Calculated properties

FeAl2O4 [I41/amd, no. 141] by PBE+U -> magnetic moment 0.0 μB per atom
MnPTe3 [C2/m], -2% biaxial strain in the (001) plane by vdW-DF -> magnetic moment 0.0 μB per atom
VMoSe3Te [P3m1] by PBE+D3(BJ) -> magnetic moment 0.1 μB per atom
Ta3Co8Al [R3m] by PBEsol -> magnetic moment 0.2 μB per atom
ZnMnSeTe [R-3m, no. 166], collinear AFM, moments changing sign from one (0001) plane to the next by PBEsol -> magnetic moment 0.0 μB per atom
AuCrSe2 [P-3m1, no. 164] by PBEsol -> magnetic moment 0.8 μB per atom
MnTe [P63/mmc, no. 194], under 2 GPa by PBE -> magnetic moment 0.0 μB per atom
Ca2CdCrO5 [Cc, no. 9] by r2SCAN -> magnetic moment 0.2 μB per atom
TiMn3P4O16 [Pm, no. 6] by PBE+U -> magnetic moment 0.5 μB per atom
ErBaPI2 [P-6m2, no. 187], under 6 GPa by rVV10 -> magnetic moment 0.6 μB per atom
CrPtSi [Pnma] by PBE -> magnetic moment 0.0 μB per atom
Mn3FeSi4 [R3, no. 146] by PBEsol -> magnetic moment 0.3 μB per atom
VPtTe4 [P2/m] by r2SCAN+rVV10 -> magnetic moment 0.3 μB per atom
Ba2RuNbO6 [P4/mmm, no. 123], (110) in-plane biaxial strain of +0.8% by PBE -> magnetic moment 0.1 μB per atom
EuH2 [Pnma], +1.5% biaxial strain in the (001) plane by SCAN -> magnetic moment 2.3 μB per atom
TiNi3 [Pm-3m, no. 221], fixed TiPt3 cell by LDA -> magnetic moment 0.0 μB per atom
Mn2SeTe [P-6m2] by HSE06 -> magnetic moment 0.0 μB per atom
Mn2P [P-62m] by PBE -> magnetic moment 1.2 μB per atom
Rb2MnF6 [Fm-3m], +1.6% biaxial strain in the (111) plane by r2SCAN -> magnetic moment 0.3 μB per atom
Gd2Au2GaP [P-6m2, no. 187], under 8 GPa by PBEsol -> magnetic moment 2.4 μB per atom
cohenite (Fe3C), +2% uniaxial strain parallel to [001] by PBE -> magnetic moment 1.4 μB per atom; vs experiment: unstrained Fe3C (cementite, Pnma): saturation moment per atom = 1.2 μB (291 K, average per Fe atom at 18 C)
MnBO3 [R-3c] by PBE -> magnetic moment 0.8 μB per atom
Ba2LaFe3O9 [P-3m1], +2% uniaxial strain along [11-20] by PBE -> magnetic moment 0.7 μB per atom
VCl3, nanosheet, in-plane ε_xx = ε_yy = +1.2% by PBE -> magnetic moment 0.5 μB per atom